We ran r2SCAN on interstitial H in OsAl in Pm-3m (under 1 bar of H2, if no compound forms) (remark: not checked against measurements) and found that its log10 of the equilibrium concentration of dissolved H in atoms per host atom at 100 °C is -11.4, its log10 of the equilibrium concentration of dissolved H in atoms per host atom at 400 °C is -7.6 and its log10 of the equilibrium concentration of dissolved H in atoms per host atom at 800 °C is -5.8.
When Nb2Be17 in R-3m (structure optimized with r2SCAN) is calculated with PBEsol, the average Fermi velocity is 5.74 ×10⁵ m/s.
When the reaction [C2F3O2]* + Ru(tmm)(CO)3 → [C2F3O2]Ru(tmm)(CO)2* + CO (Ru(tmm)(CO)3 = tricarbonyl(trimethylenemethane)ruthenium) at a full inhibitor layer of CF3COOH (bound by CF3COOH + NH2* → C2O2F3* + NH3; 3.4 per nm²) on amorphous Si3N4 with 4.3 NH2 and 4.3 NH per nm² (1.16 nm² cell) is calculated with HSE06-D3(BJ)//r2SCAN+rVV10 (remark: not checked against measurements; its edge-sharing tetrahedra may be unusually reactive; one patch of a glass that a learned potential made; the slab has a lower form), the reaction energy to the adsorbed products, relative to the separated reactants is 1.22 eV and the overall energy change of reaction from isolated reactants to isolated products is 1.37 eV.
We ran harmonic transition-state theory on RPBE//rev-vdW-DF2 on the dissociation of adsorbed PH3 into adsorbed PH2 and H on the Al/Ni-terminated NiAl(110) surface and found that its log10(kf/s⁻¹) at 200 °C is 8.8, its log10(kf/s⁻¹) at 300 °C is 9.4, its log10(kf/s⁻¹) at 400 °C is 9.9, its base-10 logarithm of the per-site reverse rate constant in s⁻¹ at 300 °C and unit coverages is 8.0 and its log10 of the fraction of gas-phase collisions with the surface that lead to reaction at 300 °C is -2.8.
We ran RPBE//rev-vdW-DF2 on the reaction CH3C(CH)CC(CH)CH3* → CH3C(C)CC(CH)CH3* + H* on Ru(10-11) and found that its transition-state energy relative to the adsorbed reactant is 0.70 eV.
When Ni on Al's site in wurtzite AlN in P63mc (net spin 2 μB at charge -1 and 1 μB at charge -2) is calculated with DD-r2SCAN (remark: such values missed their lab check), the relaxation energy in charge state -1, from the equilibrium geometry of charge state -2 is 0.69 eV, the HR factor, q = -1, starting at the q = -2 geometry is 10, the effective harmonic phonon energy of the q = -1 potential energy curve in the -1/-2 configuration coordinate diagram is 56 meV, the relaxation energy in charge state -2, from the equilibrium geometry of charge state -1 is 0.64 eV, the HR factor, q = -2, starting at the q = -1 geometry is 10 and the effective harmonic phonon energy of the q = -2 potential energy curve in the -1/-2 configuration coordinate diagram is 52 meV.
We ran rev-vdW-DF2 on Co(C2H4)Cl on Co(0001) (remark: this method missed its lab check) and found that its ΔE_form (ref. Co(s), CH4(g), HCl(g), H2(g)) is 0.58 eV.
We ran HSE06 on Lu5Pb3 in P63/mcm (structure optimized with r2SCAN) and found that its average Fermi velocity is 3.40 ×10⁵ m/s.
We ran r2SCAN+rVV10 on one In atom on suspended graphene with a hexa-vacancy comprising one hexagonal ring (remark: this method missed its lab check) and found that its binding energy at the global-minimum site with respect to the free atom, positive if bound is 5.09 eV, its energy at the most stable site relative to bulk In is -2.45 eV and its energy at the global minimum site vs. adatom on the pristine sheet is -4.15 eV.
When CaCu5 in P6/mmm is calculated with PBEsol (remark: not checked against measurements), the resistivity–mean free path product for transport along a, constant-λ approximation is 11.6 ×10⁻¹⁶ Ω m², the (ρ₀λ)_c, constant mean free path is 6.70 ×10⁻¹⁶ Ω m² and the ρλ averaged over directions at constant λ is 9.31 ×10⁻¹⁶ Ω m².
When surface decomposition of CH2NH* to CH2N* + H* on the Si termination of TaSi2(10-12) is calculated with optB88-vdW//rev-vdW-DF2 (remark: the same calculation in rev-vdW-DF2 missed its lab check; the surface itself rearranges), the transition-state energy relative to the adsorbed reactant is 0.94 eV and the transition-state energy relative to the gas-phase reactant is -1.13 eV.
When Hf0.5Zr0.5O2 + 6.25 at.% Y (cation basis), orthorhombic Pbca, antipolar, with 1.56% of O sites empty to balance the dopant charge (zero pressure, one Hf15Zr15Y2O63 SQS) is calculated with r2SCAN, the pseudocubic short-axis length is 5.043 Å, the length of the middle pseudocubic axis is 5.108 Å and the longest edge of the pseudocubic cell is 5.262 Å.